Computed values

Within r²SCAN+rVV10//rev-vdW-DF2, the reaction C2H5* → CH3* + CH2* on N/Ti-terminated TiN(100) (remark: not checked against measurements) is found to have a reaction energy for separately adsorbed reactants and products of 1.29 eV.
Within rev-vdW-DF2//r²SCAN+rVV10, the reaction O-H* + RuO4 → O-RuO3(OH)* on 4H-SiC(0001) surface with one OH group bonded to each topmost Si (lateral cell area: 0.98 nm²) (remark: not checked against measurements; on the hexagonally stacked one of this polytype's two terraces; the path was followed in a higher electronic state) is found to have a reaction energy from the separated reactants to the adsorbed products of 0.88 eV.
Within rev-vdW-DF2//r²SCAN+rVV10, the reaction Ge-H* + Ge2H6 → Ge-GeH3* + GeH4 on 2×1 reconstruction of the Si₀.₅Ge₀.₅ (100) surface terminated with one hydrogen per dimerized atom (lateral cell area: 1.22 nm²) (remark: not checked against measurements; one random arrangement of the alloy) is found to have a reaction energy from the separated reactants to the adsorbed products of -0.46 eV, an energy of the separated products relative to the separated reactants of -0.30 eV and a product desorption energy of 0.16 eV.
Within rev-vdW-DF2, the elementary step HCOO* + * → HCO* + O* on W(110) (remark: not checked against measurements) is found to have a reaction energy for separately adsorbed reactants and products of -1.67 eV.
SiClN(CH₃)₂* → SiN(CH₃)₂* + Cl* on the Si-terminated Mo₅Si₃(110) surface was studied in RPBE//rev-vdW-DF2 (remark: not checked against measurements), where its reaction energy for separately adsorbed reactants and products equals -0.55 eV.
the elementary step CHC(C)OH* + * → CHC(C)O* + H* on Ir(211) was studied in optB88-vdW//rev-vdW-DF2 (remark: not checked against measurements), where its reaction energy for separately adsorbed reactants and products equals -0.07 eV.
Within rev-vdW-DF2, the reaction Mo(CH₂CHCH₂)* + O* → Mo(CH₂CCH₂)* + OH* on the Mo(111) surface (remark: this method puts whole depositions too far uphill) is found to have a reaction energy for separately adsorbed reactants and products of 0.58 eV.
Within optB88-vdW//rev-vdW-DF2, the reaction Al(hfac)I2* → Al(hfac)I* + I* on Al-terminated θ-CuAl2(001) (hfac: hexafluoroacetylacetonate) (remark: this method puts whole depositions too far uphill; an adsorbate has partly split) is found to have a reaction energy for separately adsorbed reactants and products of -0.20 eV.
Within ωB97M-V//r²SCAN+rVV10, the reaction O-H* + SiMe3(NMe2) → O-SiMe3* + HNMe2 (SiMe3(NMe2) = (dimethylamino)trimethylsilane) on aminated monoclinic HfO2(001), with 3.8 bridging NH2 and 3.8 bridging OH per nm² (1.06 nm² cell) (remark: not checked against measurements; the slab has a lower form) is found to have a reaction energy from the separated reactants to the adsorbed products of -0.13 eV, an energy of the separated products relative to the separated reactants of 0.30 eV and a product desorption energy of 0.44 eV.
Within rev-vdW-DF2, the reaction Ni(tmeda)Cl2* + SiH3* → Ni(tmeda)Cl* + SiH3Cl* on Ni/Si-terminated NiSi(111) (tmeda: tetramethylethylenediamine) (remark: this method puts whole depositions too far uphill) is found to have a reaction energy for separately adsorbed reactants and products of -0.80 eV.
The reaction iPrOH → OiPr* + H* (by O-H scission, opening one of the surface's Si-O bonds; iPrOH = isopropanol) on amorphous SiO₂ with 4.1 OH per 100 Å² of surface (lateral cell area: 1.45 nm²) was studied in rev-vdW-DF2//r²SCAN+rVV10 (remark: not checked against measurements; one patch of a glass that a learned potential made; the slab has a lower form), where its reaction energy from the separated reactants to the adsorbed products equals -0.75 eV.
the reaction Al(N(CH3)2)Br* → Al(N(CH3)2)* + Br* on Al/Sc-terminated Al3Sc(111) was studied in optB88-vdW//rev-vdW-DF2 (remark: this method puts whole depositions too far uphill), where its reaction energy for separately adsorbed reactants and products equals 0.25 eV.
Within HSE06-D3(BJ)//r²SCAN+rVV10, the etch step (*Si)2(*SiH)Si(OH) + OH(g) → Si-O-Si, with the radical bridging the two atoms whose bond has parted (OH• breaking the Si-Si dimer bond) on Si(100)-(2×1) surface with every surface dimer terminated by one H per atom (lateral cell area of 1.18 nm²) (remark: not checked against measurements; its electronic state is in doubt) is found to have a product energy with respect to the separated reactants of -2.70 eV.
the reaction cyclo[CH(CH2CH3)CH2CH2CH2CH2]* → cyclo[C(CH2CH3)CH2CH2CH2CH2]* + H* on Rh(111) was studied in optB88-vdW//rev-vdW-DF2 (remark: not checked against measurements), where its reaction energy for separately adsorbed reactants and products equals 0.30 eV.
Within RPBE//rev-vdW-DF2, the surface reaction CH₂NH(a) → CH₂N(a) + H(a) on the Si termination of hexagonal MoSi₂(101̄1) (remark: not checked against measurements) is found to have a reaction energy for separately adsorbed reactants and products of 0.37 eV.
Within HSE06-D3(BJ)//r²SCAN+rVV10, the etch step *Ga + *OH + HCl(g) → *Ga-Cl + H2O(g) (HCl turning OH into H2O) on GaN(0001), with OH on three in four of the top Ga atoms and H2O on the rest (1.05 nm² cell) (remark: not checked against measurements; other bonds change too; the polar slab has an unscreened field; the surface is metastable, as it has a lower form) is found to have a net reaction energy including product desorption, relative to the separated reactants of -0.35 eV and an energy of the adsorbed products relative to the separated reactants, before desorption of -0.74 eV.